According to DFT (r2SCAN), HfRh₄Zn₂Si (space group #123) has a minimum rhodium–silicon bond distance d_min of 2.55 Å, a minimum rhodium–zinc bond distance d_min of 2.55 Å and a minimum hafnium–rhodium bond distance d_min of 2.71 Å.

According to DFT (r2SCAN), La2Pt6Al (space group P-3m1) has a minimum platinum–aluminum bond distance d_min of 2.51 Å and a minimum lanthanum–platinum bond distance d_min of 2.99 Å.

According to DFT (r2SCAN), Ta₄MoIr₅ (space group #123) has a minimum molybdenum–iridium bond distance d_min of 2.75 Å and a minimum tantalum–iridium bond distance d_min of 2.79 Å.

At the r²SCAN+rVV10 level, C14H12N2O4S (space group P21) shows a minimum carbon–hydrogen bond distance d_min of 1.08 Å, a minimum oxygen–nitrogen bond distance d_min of 1.22 Å, a d_NN(C–C) of 1.38 Å, a minimum oxygen–sulfur bond distance d_min of 1.44 Å and a minimum carbon–nitrogen bond distance d_min of 1.46 Å.

According to DFT (r2SCAN), CrCoNi₂ (space group #59) has a d_NN(Ni–Ni) of 2.46 Å, a minimum cobalt–nickel bond distance d_min of 2.48 Å and a minimum chromium–cobalt bond distance d_min of 2.49 Å.

At the DFT (r2SCAN) level, Y₄Ge₂C (space group #64) shows a minimum yttrium–carbon bond distance d_min of 2.37 Å and a minimum yttrium–germanium bond distance d_min of 2.94 Å.

According to r²SCAN+rVV10, C8H24FeGe4N2S10 (space group I-4) has a minimum hydrogen–carbon bond distance d_min of 1.09 Å, a minimum nitrogen–carbon bond distance d_min of 1.49 Å, a minimum germanium–sulfur bond distance d_min of 2.17 Å and a minimum iron–sulfur bond distance d_min of 2.31 Å.

According to r²SCAN+rVV10, C₃H₅LiO₄ (space group #14) has a minimum hydrogen–oxygen bond distance d_min of 0.99 Å, a minimum hydrogen–carbon bond distance d_min of 1.09 Å, a minimum carbon–oxygen bond distance d_min of 1.26 Å and a minimum lithium–oxygen bond distance d_min of 1.90 Å.

At the DFT (r2SCAN) level, Y3Co2Ga3 (space group Cmcm) shows a minimum cobalt–gallium bond distance d_min of 2.44 Å, a minimum yttrium–cobalt bond distance d_min of 2.95 Å and a minimum yttrium–gallium bond distance d_min of 2.96 Å.

According to DFT (r2SCAN), Li₃SrVN₃ (space group #148) has a minimum vanadium–nitrogen bond distance d_min of 1.78 Å, a minimum lithium–nitrogen bond distance d_min of 2.05 Å and a minimum strontium–nitrogen bond distance d_min of 2.65 Å.

At the r²SCAN+rVV10 level, KHgPS₄ (space group #11) shows a minimum phosphorus–sulfur bond distance d_min of 1.99 Å, a minimum mercury–sulfur bond distance d_min of 2.45 Å and a minimum potassium–sulfur bond distance d_min of 3.29 Å.

According to DFT (r2SCAN), Ni₈P₂S (space group #12) has a minimum nickel–phosphorus bond distance d_min of 2.14 Å and a minimum nickel–sulfur bond distance d_min of 2.25 Å.

According to DFT (r2SCAN), Zr3SnC (space group Cmcm) has a minimum zirconium–carbon bond distance d_min of 2.30 Å and a minimum zirconium–tin bond distance d_min of 3.01 Å.

According to DFT (r2SCAN), AgRhO₃ (space group #148) has a minimum rhodium–oxygen bond distance d_min of 1.97 Å and a minimum silver–oxygen bond distance d_min of 2.22 Å.

According to DFT (r2SCAN), V3As2 (space group C2/m) has a minimum vanadium–arsenic bond distance d_min of 2.47 Å.

According to DFT (r2SCAN), tetragonal barium yttrium tantalate has a minimum tantalum–oxygen bond distance d_min of 2.00 Å, a minimum yttrium–oxygen bond distance d_min of 2.24 Å and a minimum barium–oxygen bond distance d_min of 2.85 Å.